First-principles data

## clean rutile TiO2(110), reaction AlMe3 → AlMe2* + Me* (dissociative adsorption), in-plane supercell area 1.15 nm²
HSE06-D3(BJ)//r2SCAN+rVV10 results
remark: r2SCAN+rVV10 missed its lab check on barriers; a barrierless path may exist; other bonds change too; sensitive to the slab's thickness
reverse barrier: 0.44 eV